Formula & Space group & Case & Method & Remark & Result \\
\hline
cubic SbO$_{2}$ & Fm-3m & - & SCAN & - & density of states within about 0.2 eV of the Fermi level 0.475 states/eV per atom; mean Fermi velocity 3.816 10⁵ m/s \\
L12 NbRu$_{3}$ & - & - & BLYP & - & density of states within about 0.2 eV of the Fermi level 1.225 states/eV per atom; mean Fermi velocity 4.562 10⁵ m/s; shear modulus (Hill average) 109.0 GPa; Young's modulus (Hill average) 283.4 GPa; elastic constant C11 333.1 GPa; elastic constant C12 188.1 GPa \\
orthorhombic BaSi & Cmcm & - & r2SCAN meta-GGA & - & density of states within about 0.2 eV of the Fermi level 0.247 states/eV per atom \\
monoclinic Ni$_{4}$Cd$_{3}$Ge$_{3}$ & P2/m & pressurized to 5 GPa & DFT (PBE) & - & density of states within about 0.2 eV of the Fermi level 0.335 states/eV per atom \\
cubic NiCu$_{2}$Al & F-43m & - & RPBE & - & density of states within about 0.2 eV of the Fermi level 0.422 states/eV per atom; mean Fermi velocity 7.866 10⁵ m/s \\
rhombohedral LiSn$_{2}$As$_{2}$ & R-3m & - & DFT-LDA & - & density of states within about 0.2 eV of the Fermi level 0.308 states/eV per atom \\
hexagonal Sn & P6$_{3}$/mmc & - & DFT-LDA & doubtful & density of states within about 0.2 eV of the Fermi level 0.065 states/eV per atom \\
tetragonal TiTaAl$_{2}$ & P4/mmm & - & DFT (PBE) & - & density of states within about 0.2 eV of the Fermi level 0.652 states/eV per atom; Drude plasma energy (mean over directions) 5.078 eV; Drude plasma energy (in the basal plane) 5.046 eV; Drude plasma energy (along c) 5.142 eV; resistivity times mean free path, ρλ (mean over directions) 10.17 10⁻¹⁶ Ω m²; resistivity times mean free path, ρλ (in the basal plane) 9.847 10⁻¹⁶ Ω m² \\
orthorhombic RuIrO$_{4}$ & Cmmm & ε$_{biax}$ = -2.4% in the (010) plane, all other strains zero & DFT-LDA & - & density of states within about 0.2 eV of the Fermi level 0.427 states/eV per atom; energy relative to the unstrained cell 34.36 meV/atom; mean in-plane stress, positive in tension -24.08 GPa \\
hexagonal Ti$_{4}$CrAlN$_{2}$ & P-6m2 & [0001] axis strained uniaxially by +1% & WC & - & density of states within about 0.2 eV of the Fermi level 0.648 states/eV per atom; spin polarisation near the Fermi level 1.03 %; largest spin moment on one atom 2.484 μB \\
hexagonal Ti$_{6}$AlSb & P-6m2 & pressurized to 7.5 GPa & rSCAN & - & density of states within about 0.2 eV of the Fermi level 0.924 states/eV per atom \\
NaYBi & I4/mmm & - & revPBE & - & density of states within about 0.2 eV of the Fermi level 0.442 states/eV per atom \\